Computed values

| Formula | System | Theory | Remark | Result |
|---|---|---|---|---|
| diamond (C) | Co_C, total magnetic moment 1 μB for q = 0 and 2 μB for q = -1 | r²SCAN | - | configuration coordinate displacement ΔQ for the 0/-1 transition 0.82 amu^½ Å; peak atomic displacement for the 0/-1 charge-state pair 0.09 Å |
| zero-bias junction of w-Ga₀.₆₇Sc₀.₃₃N(0001) with N-terminated HfN(111) on both sides | abrupt single-domain model, film of 8 cation layers, zigzag-chain ordering of the minority cation, NaCl-type HfN coherently strained to the film, at the interface where P points from the electrode into the film | r2SCAN+rVV10 | not checked against measurements; an electrode reconstructed | areal density of contacts between nitrogen in the film and hafnium in the electrode 7.0 per nm²; shortest N(film)–Hf(electrode) distance 2.05 Å; average contact length d_avg from nitrogen in the film to hafnium in the electrode 2.05 Å; areal density of contacts between gallium in the film and hafnium in the electrode 14.1 per nm²; shortest Ga(film)–Hf(electrode) distance 3.34 Å; average contact length d_avg from gallium in the film to hafnium in the electrode 3.36 Å |
| amorphous oxide with a metal composition of In:Ga:Zn = 2:1:1 | In atom (bonded to 6 O; 2.50 Å from the defect) at interstitial H (charge +1; as a hydroxyl; nearest metals In at 2.5 Å, In at 2.5 Å, Ga at 2.5 Å, Ga at 2.5 Å and In at 2.9 Å) | LAK on r2SCAN geometries | such values missed their lab check, which had only other elements; a learned potential made the glass | ¹¹⁵In quadrupolar coupling constant C_Q 299 MHz |
| antipolar orthorhombic Pbca ZrO₂ | in-plane cell vectors of the polar phase's (101) plane scaled by 0% biaxial strain, own orientation of lowest energy | HSE06 on r2SCAN+rVV10 geometries | not checked against measurements | shift of the highest occupied level from its position in the polar Pca2_1 film, using anion alignment -0.11 eV; conduction band edge relative to that of the polar Pca21 film, with levels aligned at the anions -0.18 eV |